First-principles data

Hf-site C in HfO2 (hafnium(IV) oxide) in Pca2_1, no. 29 was studied in HSE06 hybrid DFT (remark: a charge may not be stable), where its zero-phonon transition energy for hole capture by the q = -3 defect equals 5.10 eV, its d_FC (hole capture, initial charge state -3) equals 1.56 eV, its average phonon energy for hole capture in charge state -3 equals 90 meV, its classical barrier for nonradiative hole capture in charge state -3 equals 2.00 eV, its peak photon energy emitted if hole capture by the -3 charge state is radiative equals 3.54 eV and its emission bandwidth at room temperature for hole capture by a center of charge -3 equals 0.91 eV. Within r2SCAN with HSE06 band edges, Ce-site Au in ceria (ceric oxide) is found to have a 0–0 transition energy for electron capture starting from charge state +1 of 1.95 eV, a structural relaxation energy after a defect of charge +1 captures an electron of 0.86 eV, an avg. phonon energy (e⁻ capture at q = +1) of 37 meV, a lower bound on the Huang–Rhys factor S for electron capture in charge state +1 of 23.4, a classical CC-diagram barrier to nonradiative electron trapping by a defect of charge +1 of 0.34 eV and a full width at half maximum of the emission band at room temperature for electron capture at charge +1 of 0.54 eV. Within r2SCAN+rVV10 with HSE06 band edges, interstitial Fe in Al4Sb3As in P-43m (an ordered alloy) (remark: a lower state may be missing) is found to have a zero-phonon transition energy for hole capture by the q = 0 defect of 1.15 eV, a d_FC (hole capture, initial charge state 0) of 0.18 eV, an average phonon energy for hole capture in charge state 0 of 27 meV, a lower-bound estimate of the Huang–Rhys parameter S for hole trapping in charge state 0 of 6.7, a classical barrier for nonradiative hole capture in charge state 0 of 1.28 eV and an emission bandwidth at room temperature for hole capture by a center of charge 0 of 0.24 eV. Pb-site Ru in clausthalite (lead monoselenide) was studied in DD-RSH-CAM (remark: this method missed its lab check on levels), where its zero-phonon transition energy for hole capture by the q = 0 defect equals 0.27 eV and its d_FC (hole capture, initial charge state 0) equals 0.16 eV. Nb-site Sr in B-diniobium pentoxide was studied in HSE06 hybrid DFT (remark: a charge may not be stable), where its 0–0 transition energy for electron capture starting from charge state 0 equals 2.37 eV, its structural relaxation energy after a defect of charge 0 captures an electron equals 1.33 eV, its avg. phonon energy (e⁻ capture at q = 0) equals 86 meV, its lower bound on the Huang–Rhys factor S for electron capture in charge state 0 equals 15.6, its classical CC-diagram barrier to nonradiative electron trapping by a defect of charge 0 equals 0.20 eV and its peak photon energy emitted if electron capture by the 0 charge state is radiative equals 1.04 eV. Ag on Al's site in Ga3AlP4 in P-43m (an ordered alloy) was studied in HSE06 hybrid DFT, where its 0–0 transition energy for electron capture starting from charge state -1 equals 1.37 eV, its structural relaxation energy after a defect of charge -1 captures an electron equals 0.19 eV, its avg. phonon energy (e⁻ capture at q = -1) equals 29 meV, its lower bound on the Huang–Rhys factor S for electron capture in charge state -1 equals 6.4, its classical CC-diagram barrier to nonradiative electron trapping by a defect of charge -1 equals 1.87 eV and its peak photon energy emitted if electron capture by the -1 charge state is radiative equals 1.18 eV. The Fe interstitial in ferroelectric orthorhombic zirconium(IV) oxide was studied in DD-RSH-CAM (remark: a lower state may be missing; this method missed its lab check on levels), where its zero-phonon transition energy for hole capture by the q = +2 defect equals 3.26 eV, its d_FC (hole capture, initial charge state +2) equals 1.37 eV, its average phonon energy for hole capture in charge state +2 equals 65 meV, its classical barrier for nonradiative hole capture in charge state +2 equals 0.65 eV, its peak photon energy emitted if hole capture by the +2 charge state is radiative equals 1.89 eV and its emission bandwidth at room temperature for hole capture by a center of charge +2 equals 0.76 eV. Pt on Pb's site in Pb2ZrTiO6 in R3m (on the 3a site with 9 O neighbours at a mean 2.77 Å) was studied in r2SCAN with HSE06 band edges, where its 0–0 transition energy for electron capture starting from charge state +2 equals 3.06 eV, its structural relaxation energy after a defect of charge +2 captures an electron equals 0.66 eV, its avg. phonon energy (e⁻ capture at q = +2) equals 47 meV, its lower bound on the Huang–Rhys factor S for electron capture in charge state +2 equals 14.1, its classical CC-diagram barrier to nonradiative electron trapping by a defect of charge +2 equals 2.20 eV and its full width at half maximum of the emission band at room temperature for electron capture at charge +2 equals 0.49 eV. Within DD-RSH-CAM, Li on Mo's site in 2H-MoSe2 in P63/mmc is found to have a zero-phonon transition energy for hole capture by the q = -2 defect of 0.83 eV, a d_FC (hole capture, initial charge state -2) of 0.04 eV, a peak photon energy emitted if hole capture by the -2 charge state is radiative of 0.78 eV and an emission bandwidth at room temperature for hole capture by a center of charge -2 of 0.11 eV. Within DD-RSH-CAM, Se-site I in α-diarsenic triselenide (site 4e (2 × As, mean bond length 2.43 Å)) (remark: a charge may not be stable; this method missed its lab check on levels) is found to have a zero-phonon transition energy for hole capture by the q = 0 defect of 1.23 eV, a d_FC (hole capture, initial charge state 0) of 0.44 eV, an average phonon energy for hole capture in charge state 0 of 11 meV, a lower-bound estimate of the Huang–Rhys parameter S for hole trapping in charge state 0 of 39.8, a classical barrier for nonradiative hole capture in charge state 0 of 0.35 eV and a peak photon energy emitted if hole capture by the 0 charge state is radiative of 0.79 eV. Interstitial Co in cubic Sc2O3 in Ia-3 was studied in r2SCAN with HSE06 band edges (remark: a lower state may be missing), where its 0–0 transition energy for electron capture starting from charge state +2 equals 3.31 eV, its structural relaxation energy after a defect of charge +2 captures an electron equals 0.84 eV, its avg. phonon energy (e⁻ capture at q = +2) equals 68 meV, its lower bound on the Huang–Rhys factor S for electron capture in charge state +2 equals 12.3, its classical CC-diagram barrier to nonradiative electron trapping by a defect of charge +2 equals 1.83 eV and its full width at half maximum of the emission band at room temperature for electron capture at charge +2 equals 0.60 eV. Within r2SCAN+rVV10 with HSE06 band edges, Mo-site Sr in 2H-molybdenum(IV) telluride in P6_3/mmc, no. 194 (remark: not converged with the cell's size) is found to have a 0–0 transition energy for electron capture starting from charge state 0 of 0.79 eV, a structural relaxation energy after a defect of charge 0 captures an electron of 0.06 eV and a full width at half maximum of the emission band at room temperature for electron capture at charge 0 of 0.13 eV. Zr-site Re in HfZrO4 (hafnium zirconate) in P-1, no. 2 (ordered phase of the alloy) was studied in r2SCAN with HSE06 band edges, where its zero-phonon transition energy for hole capture by the q = 0 defect equals 2.99 eV, its d_FC (hole capture, initial charge state 0) equals 1.32 eV, its average phonon energy for hole capture in charge state 0 equals 51 meV, its lower-bound estimate of the Huang–Rhys parameter S for hole trapping in charge state 0 equals 25.6, its classical barrier for nonradiative hole capture in charge state 0 equals 0.54 eV and its emission bandwidth at room temperature for hole capture by a center of charge 0 equals 0.70 eV. Within DD-RSH-CAM, Zn-site Ir in zinc-blende ZnSe in F-43m, no. 216 is found to have a 0–0 transition energy for electron capture starting from charge state +1 of 2.30 eV, a structural relaxation energy after a defect of charge +1 captures an electron of 0.33 eV, an avg. phonon energy (e⁻ capture at q = +1) of 26 meV, a lower bound on the Huang–Rhys factor S for electron capture in charge state +1 of 12.8, a classical CC-diagram barrier to nonradiative electron trapping by a defect of charge +1 of 2.91 eV and a peak photon energy emitted if electron capture by the +1 charge state is radiative of 1.97 eV. Within r2SCAN with HSE06 band edges, Mg-site Sn in normal spinel magnesium aluminium oxide is found to have a zero-phonon transition energy for hole capture by the q = +1 defect of 4.05 eV, a d_FC (hole capture, initial charge state +1) of 1.26 eV, an average phonon energy for hole capture in charge state +1 of 86 meV, a lower-bound estimate of the Huang–Rhys parameter S for hole trapping in charge state +1 of 14.6, a classical barrier for nonradiative hole capture in charge state +1 of 1.55 eV and an emission bandwidth at room temperature for hole capture by a center of charge +1 of 0.81 eV. Ga-site Ta in luzonite-type Ga3AlAs4 (ordered phase of the alloy) was studied in r2SCAN with HSE06 band edges, where its 0–0 transition energy for electron capture starting from charge state +1 equals 0.95 eV, its structural relaxation energy after a defect of charge +1 captures an electron equals 0.10 eV and its full width at half maximum of the emission band at room temperature for electron capture at charge +1 equals 0.17 eV.